Computed values

crystal, space group, system, functional, result
Al2GaN2P, Cm, -, r2SCAN, ΔHf -0.80 eV/atom
Ti3C2Si, P63/mmc, "B substituting for C, 1 in 16", PBEsol, substitution energy E_sub 1.23 eV
Sr3PtSn3, P-1, "Ca substituting for Sr (15-fold site), 1 in 12", HSE06, substitution energy E_sub 0.02 eV
Ag5Pt6, C2/m, "(100)-oriented surface, 22.1 Å film", r²SCAN+SOC, electronic density of states near the Fermi level (within about 0.2 eV) 0.679 states/eV per atom